Calculations on Zn_Pt in SrPtGa3 (space group I4mm, no. 107) (substitution level 1/5) with DFT-r2SCAN yield a substitution energy of 1.47 eV.
With DFT-r2SCAN, we obtain for Zn_Cu (4-fold site) in paramelaconite (Cu4O3) (substitution level 1/16) a substitution energy of -1.22 eV.
With DFT-HSE06, we obtain for Pb substituting for Ge in Sn4GeSe5 (space group I4) (1 in 4) a substitution energy of -0.87 eV.
With BEEF-vdW, we obtain for Rh_Sn in ilmenite CdSnO3 (substitution level 1/8) (remark: doubtful: it includes the strain energy of another functional's geometry) a substitution energy of 3.37 eV.
Calculations on Ge_Ga (site 1 of 3) in Ca4MgGa3 (space group P4/mmm, no. 123) (substitution level 1/12) with DFT-PBEsol yield a substitution energy of -0.35 eV.
Calculations on Cl_S in CsCuS (space group Cmcm, no. 63) (substitution level 1/12) with MACE-MPA-0+D3(BJ) (machine-learned potential) yield a substitution energy of -0.10 eV.
With DFT-r2SCAN, we obtain for Sn substituting for Al in Zr5AlC2 (space group P-6m2) (1 in 4) a substitution energy of -0.83 eV.
Calculations on Bi_Cd in CdHg2Zn2S5 (space group R3m, no. 160) (substitution level 1/4) with rev-vdW-DF2 (remark: doubtful: it includes the strain energy of another functional's geometry) yield a substitution energy of 1.95 eV.